Ti5C2N3 [C2/m, no. 12], B-on-N substitution (B_N) (site 1 of 2), 11.1% B doping / GGA-PBE / DOS near EF (about ±0.4 eV): 0.318 states/eV per atom
PdNiSi4 [R-3m], neutral Ni-on-Si antisite (next to 1 Ni, 3 Pd and 6 Si), 24-atom cell / GGA-PBEsol / average displacement of first-nearest-neighbor atoms away from the defect site: -0.026 Å / largest host-atom relaxation distance: 0.346 Å